Calculated properties

At the HSE06 hybrid DFT level, C on O's site next to Si on Hf's site in HfO2 in Pca21 shows a net spin moment (charge +4) of 0 μB, a net spin moment (charge +2) of 0 μB, a net spin moment (charge +1) of 1 μB and a net spin moment (charge -2) of 0 μB.

At the HSE06 hybrid DFT level, the complex formed by Ca substituting for Al and interstitial H in α-alumina shows a net spin moment (charge 0) of 0 μB.

At the HSE06 hybrid DFT level, the complex formed by Ca substituting for Ga and Li substituting for Ga in gallium nitride (GaN) (remark: the host may rearrange around Ca_Ga–Li_Ga(+1)) shows a net spin moment (charge +1) of 2 μB.

At the HSE06 hybrid DFT level, interstitial Ni in silicon (Si) shows a net spin moment (charge 0) of 0 μB.

According to HSE06 hybrid DFT, the complex formed by Sn substituting for In and a Ga vacancy in IGZO (InGaZnO4) in P2/m (an ordered alloy) (remark: Sn_In–v_Ga(+3) can rearrange into a lower defect; the host may rearrange around Sn_In–v_Ga(+3); another spin is within 0.1 eV) has a net spin moment (charge +3) of 3 μB.

At the HSE06 hybrid DFT level, the complex formed by La substituting for Hf and Si substituting for Hf in ordered Hf0.5Zr0.5O2 in Pc (an ordered alloy) (remark: the host may rearrange around La_Hf–Si_Hf(+2)) shows a net spin moment (charge +2) of 3 μB.

According to HSE06 hybrid DFT, the complex formed by Ca substituting for Ga and interstitial H in monoclinic gallium oxide has a net spin moment (charge +1) of 1 μB and a net spin moment (charge 0) of 0 μB.

At the HSE06 hybrid DFT level, the complex formed by Al substituting for Sc and a Sc vacancy in C-type scandium oxide (remark: the host may rearrange around Al_Sc–v_Sc(+2); another spin is within 0.1 eV) shows a net spin moment (charge +2) of 1 μB.

According to HSE06 hybrid DFT, B on Si's site next to interstitial O in 4H-SiC in P63mc (remark: B_Si–O_i(+1) can rearrange into a lower defect; B_Si–O_i can rearrange into a lower defect) has a net spin moment (charge +1) of 0 μB.

According to HSE06 hybrid DFT, the complex formed by Cl substituting for O and a native O interstitial in monoclinic zirconia has a net spin moment (charge +1) of 0 μB, a net spin moment (charge -1) of 0 μB and a net spin moment (charge -2) of 1 μB.

At the HSE06 hybrid DFT level, the complex formed by an O vacancy and interstitial H in bixbyite indium oxide in Ia-3 shows a net spin moment (charge +3) of 0 μB.

At the HSE06 hybrid DFT level, the complex formed by Hf substituting for Al and Si substituting for Al in aluminum nitride (AlN) (remark: the host may rearrange around Hf_Al–Si_Al(-2)) shows a net spin moment (charge -2) of 0 μB.

At the HSE06 hybrid DFT level, the complex formed by B substituting for Si and Mg substituting for Si in β-silicon nitride shows a net spin moment (charge 0) of 1 μB, a net spin moment (charge -2) of 1 μB and a net spin moment (charge -3) of 0 μB.

According to HSE06 hybrid DFT, the complex formed by an O vacancy and an O vacancy in hafnium silicate (HfSiO4) in I41/amd has a net spin moment (charge +4) of 0 μB, a net spin moment (charge +2) of 0 μB, a net spin moment (charge +1) of 1 μB, a net spin moment (charge 0) of 0 μB, a net spin moment (charge -2) of 0 μB and a net spin moment (charge -3) of 1 μB.

At the HSE06 hybrid DFT level, the complex formed by a Ge vacancy and an O vacancy in tetragonal germanium dioxide (remark: the host may rearrange around v_Ge–v_O(+1); v_Ge–v_O can rearrange into a lower defect) shows a net spin moment (charge +1) of 1 μB.

At the HSE06 hybrid DFT level, the complex formed by Mg substituting for Si and interstitial F in α-quartz silica in P3221 (remark: Mg_Si–F_i can rearrange into a lower defect) shows a net spin moment (charge -2) of 1 μB.